DFT results

the reaction MoCl2* + H* → MoCl* + HCl* on Mo(321) / r²SCAN+rVV10//rev-vdW-DF2 (remark: the same calculation in rev-vdW-DF2 missed its lab check; the barrier may be far too high, as the path may not begin at the reactant's lowest pose; probably too high; only an estimate, as no saddle converged) / activation barrier with respect to the separately adsorbed reactants 2.98 eV
*CHCHCHCHCCHC + *O → *CHCCHCHCCHC + *OH on Ru(10-11) / r²SCAN+rVV10//rev-vdW-DF2 (remark: the same calculation in rev-vdW-DF2 missed its lab check) / activation barrier with respect to the separately adsorbed reactants 1.48 eV
reaction Rh(acac)(CO)2* + O* → Rh(acac)(CO)* + CO2* on Rh(111) precovered with 5.1 O per nm², 1.57 nm² cell, acac: acetylacetonate / r²SCAN+rVV10//rev-vdW-DF2 (remark: the same calculation in rev-vdW-DF2 missed its lab check on clean surfaces' barriers; the barrier may be too low, as DFT didn't follow the whole path; DFT didn't follow the whole path; the slab's lower magnetic state isn't used) / activation barrier with respect to the separately adsorbed reactants 1.39 eV
*Ir(CH<sub>2</sub>CHCH<sub>2</sub>)<sub>2</sub> + *H → *Ir(CH<sub>2</sub>CHCH<sub>2</sub>) + *CH<sub>3</sub>CHCH<sub>2</sub> on Ir(111) / RPBE//rev-vdW-DF2 (remark: the barrier may be far too high, as the path may not begin at the reactant's lowest pose) / activation barrier with respect to the separately adsorbed reactants 1.06 eV